Au6MnZn12 (R-3) by DFT-r2SCAN -> sizes of spin moments (with spin-orbit coupling, Mn) 3.92 μB, net spin moment (with spin-orbit coupling) 4.20 μB per formula unit